Simulation summary

Within r²SCAN + a Boltzmann size-effect model, C40 VSi2 (space group No. 180) ((10-10) surface orientation, in-plane transport direction orthogonal to [-12-10], no grain boundaries, purely diffuse surface scattering) (remark: not checked against measurements; its bulk resistivity comes from a calculation that missed its lab check) is found to have a 295 K resistivity of a square nanowire, 5 nm × 5 nm cross-section of 50.9 uOhm cm, a 295 K resistivity of a square nanowire, 10 nm × 10 nm cross-section of 41.5 uOhm cm and a 295 K resistivity of a square nanowire, 20 nm × 20 nm cross-section of 37.3 uOhm cm.

MgAlSi (space group Pnma) (averaged over orientations, single crystal with fully diffuse surfaces) was studied in PBEsol + a Boltzmann size-effect model (remark: not checked against measurements; its bulk resistivity comes from a calculation that missed its lab check), where its 295 K resistivity of a square nanowire, 5 nm × 5 nm cross-section equals 53.8 uOhm cm, its 295 K resistivity of a square nanowire, 10 nm × 10 nm cross-section equals 34.5 uOhm cm, its 295 K resistivity of a square nanowire, 20 nm × 20 nm cross-section equals 24.6 uOhm cm and its 295 K resistivity of a square nanowire, 50 nm × 50 nm cross-section equals 18.8 uOhm cm.